| Crystal | Symmetry | System | Theory | Remark | Surface energy per unit area [J/m²] |
|---|---|---|---|---|---|
| (110) zincblende beryllium polonide surface | - | 8.2 Å thick film | DFT (PBEsol) | - | 0.41 |
| (100) YMnFeSi2 surface | I-4m2, tetragonal | 3.8 Å thick film | DFT-LDA | doubtful: it includes the strain energy of another functional's geometry | 2.48 |
| GaAl2Sb3 | Cc | (010) surface, 19.5 Å film | HISS+SOC | doubtful: it includes the strain energy of another functional's geometry | 0.65 |
| Cs3Au2Br | P4/mmm | (110) surface, 8.9 Å film | DFT (PBEsol) | - | 0.17 |
| (100) Sr4Bi2O surface | I4mm, tetragonal | 9.9 Å thick film | r2SCAN meta-GGA | - | 0.72 |
| (010) Rb2CuTaSe4 surface | Fddd, orthorhombic | 17.3 Å thick film | HSE06 hybrid DFT | - | 0.21 |
| (11-20) Ba2AuO2Br surface | R-3m, rhombohedral | 8.6 Å thick film | DFT (PBEsol) | - | 0.48 |
| (010) CaCuIn2 surface | Cmcm, orthorhombic | 10.6 Å thick film | DFT (PBEsol) | - | 0.71 |
| (010) FeSeS surface | P2_1/c, monoclinic | 8.3 Å thick film | HSE06 hybrid DFT | - | 1.11 |
| (11-20) Zr2TaMoC4 surface | R3m, rhombohedral | 6.4 Å thick film | HISS | doubtful: it includes the strain energy of another functional's geometry | 3.26 |
| HfS | I41md | (110) surface, 11.9 Å film | BEEF-vdW | doubtful: it includes the strain energy of another functional's geometry | 1.64 |
| (100) MnCu4S5 surface | I-4, tetragonal | 12.1 Å thick film | BEEF-vdW | doubtful: it includes the strain energy of another functional's geometry | 0.63 |
| (010) Mo3GeSi5 surface | Imm2, orthorhombic | 19.3 Å thick film | r²SCAN+SOC | doubtful: it includes the strain energy of another functional's geometry | 2.89 |
| IrRh2Pt | P4/mmm | (110) surface, 7.6 Å film | PET-OMAD-S (machine-learned potential) | - | 2.65 |
| Ba3IrC3N3 | P63/m | (0001) surface, 11.4 Å film | DFT (PBEsol) | - | 0.56 |
| (010) Ag4Al3 surface | Cm, monoclinic | 5.9 Å thick film | r²SCAN+D3(BJ) | - | 1.31 |
| Mo3Pt2N | P4132 | (001) surface, 8.5 Å film | r2SCAN meta-GGA | - | 2.83 |
| (110) MgRuIn2 surface | Cmcm, orthorhombic | 9.7 Å thick film | SevenNet-0 (machine-learned potential) | - | 0.84 |
| (100) WMo2O6 surface | P4_2/mnm, tetragonal | 7.4 Å thick film | PET-MAD-S 1.6 (machine-learned potential) | - | 1.38 |
| (110) Hf2Au3Cu surface | P4mm, tetragonal | 4.9 Å thick film | HISS | doubtful: it includes the strain energy of another functional's geometry | 1.28 |
| (100) BaZn2Al5 surface | Immm, orthorhombic | 6.3 Å thick film | GAM | doubtful: it includes the strain energy of another functional's geometry | 0.89 |
| (001) PtCu surface | I4_1/amd, tetragonal | 3.8 Å thick film | HSE06 hybrid DFT | doubtful: it includes the strain energy of another functional's geometry | 1.85 |
| (001) Pd8CuGe2 surface | Immm, orthorhombic | 5.7 Å thick film | r2SCAN meta-GGA | - | 1.49 |
| (11-20) YCuP surface | P-6m2, hexagonal | 11.7 Å thick film | PET-OMat-S (machine-learned potential) | - | 1.44 |